Simulation summary

Within harmonic transition-state theory on optB88-vdW//rev-vdW-DF2, the CH2CH(CH2)NC(CH2)NC(CH2)CH2* → CH2C(CH2)NC(CH2)N* + CH2CHCH2* step on the Ni/Si-terminated NiSi(010) slab (bulk axes ordered b < a < c) (remark: the same calculation in rev-vdW-DF2 missed its lab check on barriers) is found to have a log10 kf(200 °C) in s⁻¹ of 4.4, a log10 kf(300 °C) in s⁻¹ of 6.0 and a log10 kf(400 °C) in s⁻¹ of 7.2.

the reaction Ni(CH2CHCH2)(Cp)* → Ni(CH2CCH2)(Cp)* + H* on Ni-terminated δ-Ni2Si(100) (axes b < a < c) precovered with 3.8 Cl per nm² (1.05 nm² cell) was studied in harmonic transition-state theory on rev-vdW-DF2 (remark: this method missed its lab check on clean surfaces' barriers; the layer rearranges into a higher form than its reference, and a lower one may exist; may be too fast, as any rise to the separated fragments isn't counted), where its log10 kf(200 °C) in s⁻¹ equals -0.1, its log10 kf(300 °C) in s⁻¹ equals 2.2, its log10 kf(400 °C) in s⁻¹ equals 3.9 and its log10(sr) at 300 °C, with sr the reactive sticking coefficient without blocking by the layer equals 0.0.

the dissociation of adsorbed PF2 into adsorbed PF and F on Rh(100) was studied in harmonic transition-state theory on rev-vdW-DF2 (remark: this method missed its lab check on barriers), where its log10 kf(200 °C) in s⁻¹ equals 8.2, its log10 kf(300 °C) in s⁻¹ equals 9.0, its log10 kf(400 °C) in s⁻¹ equals 9.5 and its log10 of the backward rate constant in site⁻¹ s⁻¹ at 300 °C and unit coverages equals 3.7.

the reaction Ru(cyclo[CH2CHCHCHCHCH])(cymene)* → Ru(cymene)* + cyclo[CH2CHCHCHCHCH]* on Ru(0001) (cymene: p-cymene) was studied in harmonic transition-state theory on RPBE//rev-vdW-DF2 (remark: an adsorbate's ring lies on the surface, and has nearly left its metal; the barrier may be far too high, as the path may not begin at the reactant's lowest pose; no saddle, as the path falls straight to the products), where its log10 kf(200 °C) in s⁻¹ equals 10.8, its log10 kf(300 °C) in s⁻¹ equals 11.3 and its log10 kf(400 °C) in s⁻¹ equals 11.6.

Within harmonic transition-state theory on r²SCAN+rVV10//rev-vdW-DF2, Mo((CH3)3CN)2Cl2(ads) → Mo((CH3)3CN)Cl2(ads) + (CH3)3CN(ads) on the Mo(110) surface precovered with 11.4 Si atoms per nm² (1.75 nm² cell) (remark: the same calculation in rev-vdW-DF2 missed its lab check on clean surfaces' barriers; the surface itself rearranges; an adsorbed state may be short-lived; the barrier may be too high, as the path starts above the reactants' lowest state; may be too fast, as any rise to the separated fragments isn't counted) is found to have a log10 kf(200 °C) in s⁻¹ of 3.1, a log10 kf(300 °C) in s⁻¹ of 4.8 and a log10 kf(400 °C) in s⁻¹ of 6.0.

Within harmonic transition-state theory on RPBE//rev-vdW-DF2, dissociation of adsorbed CH3NH into CH3N* and H* on Al-terminated NiAl(100) is found to have a log10 kf(200 °C) in s⁻¹ of 2.5, a log10 kf(300 °C) in s⁻¹ of 4.5, a log10 kf(400 °C) in s⁻¹ of 5.8 and a log10 of the backward rate constant in site⁻¹ s⁻¹ at 300 °C and unit coverages of 5.8.

dissociation of adsorbed SiH2I2 into SiHI2* and H* on Si-terminated MoSi2(112) (tetragonal phase) bearing 9.7 CO per nm² (1.24 nm² cell) was studied in harmonic transition-state theory on RPBE//rev-vdW-DF2 (remark: the surface itself rearranges; the layer rearranges into a lower form than its reference; an adsorbed state may be short-lived; the layer has a lower arrangement that the search missed; counts from the reactant's rearranged layer; the top may be too high, as its layer is in a higher form than the reactant's; may include a further rebuilding of the surface; the reactant is unbound in this method, so this means little), where its log10 kf(200 °C) in s⁻¹ equals -34.2, its log10 kf(300 °C) in s⁻¹ equals -25.9 and its log10 kf(400 °C) in s⁻¹ equals -20.1.

the reaction Al(CH3)2Cl* → Al(CH3)2* + Cl* on Al-terminated RuAl(100) precovered with 1.9 chd per nm² (1.61 nm² cell, chd: 1,3-cyclohexadiene) was studied in harmonic transition-state theory on RPBE//rev-vdW-DF2 (remark: may be too fast, as any rise to the separated fragments isn't counted), where its log10 kf(200 °C) in s⁻¹ equals 7.8, its log10 kf(300 °C) in s⁻¹ equals 8.7, its log10 kf(400 °C) in s⁻¹ equals 9.4 and its log10(sr) at 300 °C, with sr the reactive sticking coefficient without blocking by the layer equals -6.4.

the reaction SiF2CH3* → CH3* + SiF2* on Si/Ti-terminated C54-TiSi2(131) (axes a < b < c) was studied in harmonic transition-state theory on RPBE//rev-vdW-DF2, where its log10 kf(200 °C) in s⁻¹ equals 5.6, its log10 kf(300 °C) in s⁻¹ equals 6.9, its log10 kf(400 °C) in s⁻¹ equals 7.9 and its log10 of the backward rate constant in site⁻¹ s⁻¹ at 300 °C and unit coverages equals 9.3.

the reaction Al(hfac)Cl* → AlCl* + hfac* on Al/Cu-terminated η2-CuAl(001) (axes b < c < a) (hfac: hexafluoroacetylacetonate) was studied in harmonic transition-state theory on RPBE//rev-vdW-DF2 (remark: the saddle has no imaginary mode on a rigid slab; the barrier may be too low, as DFT didn't follow the whole path), where its log10 kf(200 °C) in s⁻¹ equals -1.4, its log10 kf(300 °C) in s⁻¹ equals 1.2, its log10 kf(400 °C) in s⁻¹ equals 3.1 and its log10 of the backward rate constant in site⁻¹ s⁻¹ at 300 °C and unit coverages equals 8.4.

Within harmonic transition-state theory on r²SCAN+rVV10//rev-vdW-DF2, the reaction Co(acac)3* → Co(CH3C(O)CHC(CH2)O)(acac)2* + H* on Co/Si-terminated CoSi(100) precovered with 3.8 I per nm² (1.56 nm² cell, acac: acetylacetonate) (remark: the same calculation in rev-vdW-DF2 missed its lab check on clean surfaces' barriers; the search may have missed a lower arrangement of the layer; the slab's lower magnetic state isn't used; may be too fast, as any rise to the separated fragments isn't counted) is found to have a log10 kf(200 °C) in s⁻¹ of 2.2, a log10 kf(300 °C) in s⁻¹ of 4.1 and a log10 kf(400 °C) in s⁻¹ of 5.5.

Within harmonic transition-state theory on r²SCAN+rVV10//rev-vdW-DF2, cyclo[CCCH2CH2CCHCH2CH]* + O* → cyclo[CCCH2CH2CCCH2CH]* + OH* on Ir(100) (remark: the same calculation in rev-vdW-DF2 missed its lab check on barriers) is found to have a log₁₀(k1/s⁻¹), forward step, per site with θ = 1 for each adsorbed reactant, T = 200 °C of 1.1, a log₁₀(k1/s⁻¹), forward step, per site with θ = 1 for each adsorbed reactant, T = 300 °C of 3.2, a log₁₀(k1/s⁻¹), forward step, per site with θ = 1 for each adsorbed reactant, T = 400 °C of 4.8 and a log10 of the backward rate constant in site⁻¹ s⁻¹ at 300 °C and unit coverages of -2.7.